DFT results

compound; symmetry; case; functional; calculated largest gap near E_F [eV]; calculated energy of the lowest unoccupied state relative to the highest occupied state [eV]
ordered In0.75Al0.25Sb; I-42m; In-site Ga (site 2 of 2), 1 out of 12; HSE06; 0.787; 0.787